Calculated properties

1. α-cristobalite SiO2(101) slab bearing 4.9 single silanols (≡Si-OH) per square nanometer of surface, band of the bend of OH bonded to Zr (2 modes per cell) at the reacting site before the step Zr-O-H* + Hf(NMe2)4 → Zr-O-Hf(NMe2)3* + HNMe2 (earlier: ZrCl4 binds at O-H and loses Cl as HCl, then H2O replaces the grafted group's Cl with OH, releasing HCl (three times)), 1.6 nm² cell: r²SCAN+rVV10 (remark: such values missed their lab check in r2SCAN+rVV10; less sure, as it couples to atoms that were held) lower end of the band's harmonic frequency range 619 cm^-1, ω_harm (highest mode of the band) 645 cm^-1